DFT results

According to PBEsol, Sr4Mg5La [P4/mmm] has a density of states within about 0.2 eV of the Fermi energy of 0.886 states/eV per atom, a Hill-averaged shear modulus G_H of 14.90 GPa, a modulus of elasticity (Hill average) of 36.92 GPa, a single-crystal elastic constant C11 of 33.65 GPa, a single-crystal elastic constant C12 of 19.96 GPa and a single-crystal elastic constant C13 of 18.04 GPa.

According to mBEEF, tetragonal TiNbN [P4/nmm, No. 129] (on the lattice of ZrNbN) has a density of states within about 0.2 eV of the Fermi energy of 0.488 states/eV per atom.

At the PBEsol level, tetragonal Au₄CuBi₄ [I4̄2m, No. 121] shows a density of states within about 0.2 eV of the Fermi energy of 0.467 states/eV per atom.

According to TPSS, tetragonal MgZrZn [P4/nmm, No. 129] (on the lattice of MgZrAg) has a density of states within about 0.2 eV of the Fermi energy of 0.695 states/eV per atom.